crystal, case, functional, remark, "layer-resolved mean bond-vector change on doping, cation layer 1 from the higher-E_vac face of the pristine film [Å]", "layer-resolved mean bond-vector change on doping, cation layer 2 from the higher-E_vac face of the pristine film [Å]", "layer-resolved mean bond-vector change on doping, cation layer 3 from the higher-E_vac face of the pristine film [Å]", "layer-resolved mean bond-vector change on doping, cation layer 4 from the higher-E_vac face of the pristine film [Å]", "layer-resolved mean bond-vector change on doping, cation layer 5 from the higher-E_vac face of the pristine film [Å]", "layer-resolved mean bond-vector change on doping, cation layer 6 from the higher-E_vac face of the pristine film [Å]"
a free-standing (101) film of 6 cation layers cut from tetragonal (P42/nmc) Hf0.5Zr0.5O2, "indexed on a 3.6 × 3.6 × 5.2 Å cell, Hf and Zr in alternate planes, 1×2 cell, bare, doped with 1 Si for Hf per 90 Å² cell, dopants in the second cation layer at the face with the lower vacuum level before doping", r²SCAN+rVV10, not checked against measurements, 0.03, 0.03, 0.05, 0.13, 0.24, 0.29